With MACE-MPA-0 (machine-learned potential), we obtain for rhombohedral FeCo₄Ga₃ (R-3m) (-3% biaxial strain parallel to (0001)) an energy relative to the unstrained cell of 29.04 meV/atom and a mean in-plane stress, positive in tension of -13.62 GPa.
Calculations on MgGa2SnN4 (Pmm2) (-3.6% uniaxial strain along [010], other dimensions held) with SevenNet-l3i5 (machine-learned potential) yield an energy relative to the unstrained cell of 14.36 meV/atom and a uniaxial stress, positive in tension of -10.10 GPa.
With PBEsol, we obtain for orthorhombic CoB (Pnma) ([100], [010] shear strain component = +1.5%) an energy relative to the unstrained cell of 0.942 meV/atom and a shear stress of 2.691 GPa.
Calculations on tetragonal CrCo₈ (I4/mmm) (+2.4% strain along [100], no Poisson relaxation) with SevenNet-0 (machine-learned potential) yield an energy relative to the unstrained cell of 3.922 meV/atom and a uniaxial stress, positive in tension of 4.936 GPa.